When O-deficient site (V_O) with added N close to the a-Al2O3/a-InGa3Zn2O8 interface (distance from interface 2 into the amorphous Al2O3: 0.4 Å) is calculated with HISS (remark: one site in one model; a nearby site is lower; a lower state of another sort isn't counted; not checked against measurements), the N binding energy at fixed charge state q = 0 (free-atom reference, positive = bound) is 5.05 eV.

When adsorbed SiH2CH3 on the silicon-terminated (210) surface of HfSi (indexed with b < c < a) is calculated with rev-vdW-DF2, the net Bader charge of the adsorbate is -0.42 e, the work function shift on adsorption at 1 adsorbate per 1.07 nm² is -0.47 eV and the top harmonic vibrational frequency of the adsorbed species is 3035 cm⁻¹.

We ran DFT (r2SCAN) on Ge_N in beta-Si3N4 (P63/m) (N site in a shell of 3 Si, mean radius 1.73 Å, charge states +1 and 0 with net moments of 0 μB and 1 μB respectively) (remark: one charge is never the lowest (negative U); other motions may carry the capture; such barriers missed their lab check, and real ones can be far lower) and found that its non-radiative hole-capture barrier by Marcus theory, starting from charge state 0 is 0.54 eV.

When the reaction Hf(NEtMe)4 → C12H31HfN4* + H* (by C-H scission; Hf(NEtMe)4 = tetrakis(ethylmethylamido)hafnium) at a full inhibitor layer of ethanol (bound by EtOH → C2H5O* + ½ H2; 5.7 per nm²) on pristine Ru(0001) (A = 1.57 nm², P = 10 Pa) is calculated with transition-state theory on rev-vdW-DF2//r2SCAN+rVV10 (remark: not checked against measurements; a product has no bond to the surface, and might desorb; an unconfirmed saddle; assumes that the H is carried off; the inhibitors move aside, over an unknown barrier; with estimated vibrations), the log10 of the net rate per site in s⁻¹ at 150 °C, for this reaction in the absence of competing ones is -20.7, the log10 of the net rate per site in s⁻¹ at 250 °C, for this reaction in the absence of competing ones is -18.1 and the log10 of the net rate per site in s⁻¹ at 350 °C, for this reaction in the absence of competing ones is -16.3.